First-principles data

formula, system, theory, remark, result
V_O with added N near the a-Al2O3/a-InGaZnO4 interface, 0.2 Å into the a-InGaZnO4 from interface 1, HISS, one site in one model; not checked against measurements, "binding energy of N relative to a free N atom (positive if bound), charge state +1 before and after binding 3.40 eV; binding energy of N relative to a free N atom (positive if bound), charge state 0 before and after binding 3.69 eV; dissociation energy for release of a free N atom, E_F = E_CBM of a-InGaZnO4 4.34 eV"
an O vacancy with added N near the interface of amorphous HfO2 on amorphous In3GaZn2O8, 0.5 Å into the amorphous In3GaZn2O8 from interface 1, HISS, one site in one model; includes a wider rearrangement of the stack; not checked against measurements, "dissociation energy for release of a free N atom, E_F = E_CBM of a-In3GaZn2O8 4.32 eV"
V_O with added N near the a-Al2O3/a-InGaZn4O7 interface, 0.2 Å into the a-InGaZn4O7 from interface 2, r2SCAN meta-GGA, one site in one model; a lower structure may be missing; not checked against measurements, "binding energy of N relative to a free N atom (positive if bound), charge state +2 before and after binding 2.82 eV; nitrogen binding energy (positive when bound, relative to the free atom) for a midgap Fermi level in amorphous InGaZn4O7 2.82 eV; dissociation energy for release of a free N atom, E_F = E_CBM of a-InGaZn4O7 4.39 eV"
V_O with added N near the a-HfO2/a-InGaZn4O7 interface, 0.6 Å into the a-InGaZn4O7 from interface 1, HISS, one site in one model; a nearby site is lower; a lower state of another sort isn't counted; includes a wider rearrangement of the stack; a lower structure may be missing; not checked against measurements, "dissociation energy for release of a free N atom, E_F = E_CBM of a-InGaZn4O7 5.51 eV"
V_O with added N near the a-SiO2/a-InGaZnO4 interface, 3.3 Å into the a-InGaZnO4 from interface 1, HSE06 hybrid DFT, one site in one model; includes a wider rearrangement of the stack; its depth differs with its charge; not checked against measurements, "binding energy of N relative to a free N atom (positive if bound), charge state +1 before and after binding 3.33 eV"
oxygen vacancy complexed with nitrogen in the vicinity of the interface of amorphous Al2O3 with bixbyite-type In2O3(001), 5.2 Å into the a-Al2O3 from interface 1, r2SCAN meta-GGA, one site in one model; a nearby site is lower; a lower state of another sort isn't counted; a lower structure may be missing; the passivant doesn't stay bonded at the defect; includes a wider rearrangement of the stack; not checked against measurements, "E_b(N) (isolated-atom reference, E_F = E_V of bixbyite In2O3, positive if bound) 7.58 eV"
V_O with added N near the a-Al2O3/a-InGa3Zn2O8 interface, 0.8 Å into the a-InGa3Zn2O8 from interface 2, r2SCAN meta-GGA, one site in one model; a lower structure may be missing; not checked against measurements, "nitrogen binding energy (positive when bound, relative to the free atom) for a midgap Fermi level in amorphous InGa3Zn2O8 1.87 eV; dissociation energy for release of a free N atom, E_F = E_CBM of a-InGa3Zn2O8 3.37 eV"
V_O with added N near the a-HfO2/a-In2O3 interface, 5.4 Å into the a-HfO2 from interface 1, r2SCAN meta-GGA, one site in one model; includes a wider rearrangement of the stack; not checked against measurements, "binding energy of N relative to a free N atom (positive if bound), charge state +1 before and after binding 4.98 eV"